First-principles data

At the HSE06 hybrid DFT level, Ca2Sb3AsP2 (space group P1) (remark: doubtful: the result may have an error that comes from the set-up or the analysis) shows a d_avg (Ca site to first-shell neighbours) of 3.487 Å.